## the reaction HF* → F* + H* on Ru/Si-terminated CsCl-type RuSi(110) precovered with 14.4 F per nm², 0.97 nm² cell
harmonic transition-state theory on optB88-vdW//rev-vdW-DF2 results
remark: the same calculation in rev-vdW-DF2 missed its lab check on clean surfaces' barriers; the layer has a lower arrangement that the search missed; the surface itself rearranges; counts from the reactant's rearranged layer; the search may have missed a lower arrangement of the layer; may include a further rebuilding of the surface; the layer is metastable
log10 of the unblocked reaction probability per gas-surface encounter at 300 °C (no blocking by the layer): -12.9

## elementary step CH₃CH(CH₃)OH* → CH₃CH(CH₃)O* + H* on the Ru(0001) surface precovered by 1.9 chd nm⁻², 1.59 nm² cell, chd: 1,3-cyclohexadiene
harmonic transition-state theory on optB88-vdW//rev-vdW-DF2 results
remark: the same calculation in rev-vdW-DF2 missed its lab check on clean surfaces' barriers; any barrier to entering the layer is left out; may be too fast, as any rise to the separated fragments isn't counted
log10 of the unblocked reaction probability per gas-surface encounter at 300 °C (no blocking by the layer): -0.1

## the reaction RhH(CO)4* → RhH(CO)3* + CO* on Rh(111) precovered with 6.0 NH per nm², 1.01 nm² cell
harmonic transition-state theory on RPBE//rev-vdW-DF2 results
remark: no saddle, as the path falls straight to the products; may be too fast, as any rise to the separated fragments isn't counted
log10 of the unblocked reaction probability per gas-surface encounter at 300 °C (no blocking by the layer): 0.0

## reaction AlH3(N(CH3)3)* → AlH3* + N(CH3)3* on Al-terminated γ-TiAl(110) precovered with 19.0 Ti per nm², periodic surface cell of 1.37 square nanometres
harmonic transition-state theory on r2SCAN+rVV10//rev-vdW-DF2 results
remark: the same calculation in rev-vdW-DF2 missed its lab check on clean surfaces' barriers; the surface itself rearranges; the layer rearranges into a lower form than its reference; the slab's lower magnetic state isn't used; may be too fast, as any rise to the separated fragments isn't counted
log10 of the probability of reaction per surface impingement from the gas at 300 °C: 0.0

## CH₃CH₂OH* → CH₃CH₂O* + H* on Mo(110) precovered with 4.5 N(CH₃)₂/nm², periodic surface cell of 1.12 square nanometres
harmonic transition-state theory on r2SCAN+rVV10//rev-vdW-DF2 results
remark: the same calculation in rev-vdW-DF2 missed its lab check on clean surfaces' barriers; the layer rearranges into a higher form than its reference, and a lower one may exist; any barrier to entering the layer is left out
log10 of the unblocked reaction probability per gas-surface encounter at 300 °C (no blocking by the layer): -1.5

## Ir(CH₂CHCH₂)(CO)₃* → Ir(CH₂CHCH₂)(CO)₂* + CO* on CH₂CHCH₂-precovered Ir(211) (2.2 CH₂CHCH₂/nm²), periodic surface cell of 1.82 square nanometres
harmonic transition-state theory on RPBE//rev-vdW-DF2 results
remark: may be too fast, as any rise to the separated fragments isn't counted
log10 of the unblocked reaction probability per gas-surface encounter at 300 °C (no blocking by the layer): -8.1

## the reaction Ru(CO)5* → Ru(CO)4* + CO* on Al-terminated RuAl(100) precovered with 6.2 CH3 per nm², 1.61 nm² cell
harmonic transition-state theory on RPBE//rev-vdW-DF2 results
remark: may be too fast, as any rise to the separated fragments isn't counted
log10 of the unblocked reaction probability per gas-surface encounter at 300 °C (no blocking by the layer): -35.2

## dissociation of adsorbed Al(C₂H₅)₃ into adsorbed Al(C₂H₅)₂ and C₂H₅ on Al-terminated Al₃Ta(110) with 5.0 preadsorbed I atoms per nm², periodic surface cell of 1.4 square nanometres
harmonic transition-state theory on r2SCAN+rVV10//rev-vdW-DF2 results
remark: the same calculation in rev-vdW-DF2 missed its lab check on clean surfaces' barriers; the saddle has no imaginary mode on a rigid slab; any barrier to entering the layer is left out; may be too fast, as any rise to the separated fragments isn't counted
log10 of the unblocked reaction probability per gas-surface encounter at 300 °C (no blocking by the layer): -1.9

## the reaction Co(Me-amd)2* → Co(CH3NC(CH3)NCH2)(Me-amd)* + H* on Co/Si-terminated CoSi(100) precovered with 10.2 H per nm², 1.56 nm² cell, Me-amd: N,N'-dimethylacetamidinate
harmonic transition-state theory on r2SCAN+rVV10//rev-vdW-DF2 results
remark: the same calculation in rev-vdW-DF2 missed its lab check on clean surfaces' barriers; the barrier may be far too high, as the path may not begin at the reactant's lowest pose; any barrier to entering the layer is left out; the slab's lower magnetic state isn't used; may be too fast, as any rise to the separated fragments isn't counted; may be bound too weakly, as this method favours another spin
log10 of the unblocked reaction probability per gas-surface encounter at 300 °C (no blocking by the layer): 0.0

## the reaction Cu(P(CH3)3)(Cp)* → Cu(Cp)* + P(CH3)3* on Al-terminated θ-CuAl2(001) precovered with 15.9 Al per nm², 1.83 nm² cell
harmonic transition-state theory on rev-vdW-DF2 results
remark: this method missed its lab check on clean surfaces' barriers; may be too fast, as any rise to the separated fragments isn't counted
log10 of the probability of reaction per surface impingement from the gas at 300 °C: 0.0

## the reaction SiH4* → SiH3* + H* on Si-terminated TaSi2(10-12) precovered with 7.9 Br per nm², 1.53 nm² cell
harmonic transition-state theory on optB88-vdW//rev-vdW-DF2 results
remark: the same calculation in rev-vdW-DF2 missed its lab check on clean surfaces' barriers; the layer has a lower arrangement that the search missed; the surface itself rearranges; the layer rearranges into a higher form than its reference, and a lower one may exist; may include a further rebuilding of the surface; getting through the layer probably has a higher barrier
log10 of the unblocked reaction probability per gas-surface encounter at 300 °C (no blocking by the layer): -14.5

## splitting of surface-bound SiHCl₃ into adsorbed SiCl₃ and one hydrogen adatom on the silicon-terminated (112) face of tetragonal MoSi₂ precovered with 19.4 molybdenum atoms per square nanometer, periodic surface cell of 1.24 square nanometres
harmonic transition-state theory on RPBE//rev-vdW-DF2 results
remark: the path may rise further; only an estimate, as no saddle converged; may be too fast, as any rise to the separated fragments isn't counted; further bonds break past the saddle
log10 of the probability of reaction per surface impingement from the gas at 300 °C: -7.2